Calculated properties

DD-PBE0 on HSE06 geometries run on zinc-blende GaAs, N–Ga defect pair (NAs–GaAs), charge +1, spin 1/2, about C1 symmetry, nucleus: As with 4 Ga at 2.45 to 2.47 Å, 3.83 Å from the atom with the most spin (remark: the isotropic part lacks core polarization) finished: ⁷⁵As isotropic hyperfine coupling constant a_iso = 25.8 MHz, ⁷⁵As anisotropic hyperfine constant b (A∥ = a + 2b) = 16.5 MHz